Computed values

compound & symmetry & method & bulk modulus [GPa] \\
\hline
Y8SiTe4S3 & R-3m & r2SCAN+rVV10 & 77 \\
SrGa2Al & Pnma & r2SCAN meta-GGA & 56 \\
ErMgSn & I4/mmm & r2SCAN meta-GGA & 64 \\
BaPt2ZnSn & I-4m2 & r2SCAN meta-GGA & 87 \\
Ni4BP & P4/mmm & r2SCAN meta-GGA & 222 \\
SrTiSi3O9 & P-6c2 & r2SCAN meta-GGA & 122 \\
Sc2Rh6C & Fm-3m & r2SCAN meta-GGA & 222 \\
Mg2Pd3Sb & P-3m1 & r2SCAN meta-GGA & 115 \\